First-principles data

Mg2LaYSc2Pt4 [C222] was studied in r2SCAN+SOC, where its heat of formation equals -1.0 eV per atom.
InB4P3As2 [Imm2] was studied in r2SCAN+D4, where its heat of formation equals -0.1 eV per atom.
Within DFT (r2SCAN), Ag1 Ga1 Te2 [R3m] is found to have a heat of formation of -0.2 eV per atom. In experiments on Ag1 Ga1 Te2 (I-42d), the formation enthalpy is -119.6 kJ/mol (298 K, EMF).
Ga1 In5 N6 [P2/m] was studied in DFT-PBEsol, where its heat of formation equals 0.2 eV per atom.
Within BLYP, Pt2Zn2Si [P-3m1] (remark: doubtful: it relaxed to a cell whose proportions differ from the given one's by over 8%) is found to have a heat of formation of -0.5 eV per atom.
ordered Ga0.25Al0.75P0.25As0.75 [P3m1] was studied in optB88-vdW (remark: doubtful: it includes the strain energy of another functional's geometry), where its heat of formation equals -0.5 eV per atom.
Within hybrid DFT (HSE06), Cl6 Ir1 Li1 Rb2 [I4/m] (remark: doubtful) is found to have a heat of formation of -1.5 eV per atom.
ordered Cs0.5Na0.5MgAs [P4mm] was studied in DFT (r2SCAN), where its heat of formation equals -0.8 eV per atom.